Calculated properties

Formula; Space group; Theory; Result
LaMg₄Ru; Pmma, orthorhombic; r2SCAN meta-GGA; "distance between the nearest lanthanum and ruthenium atoms 2.38 angstrom; distance between the nearest magnesium and ruthenium atoms 2.75 angstrom; Mg–Mg nearest-neighbor distance 2.90 angstrom"
Cr₅SnS₈; Cm, monoclinic; r2SCAN meta-GGA; "3d orbital population per Cr atom (occupied states) 4.7; DOS-weighted average of E − EF over occupied Cr 3d states -3.16 eV; 5s orbital population per Sn atom (occupied states) 1.9; DOS-weighted average of E − EF over occupied Sn 5s states -6.72 eV; 5p orbital population per Sn atom (occupied states) 1.6; 3p orbital population per S atom (occupied states) 4.7"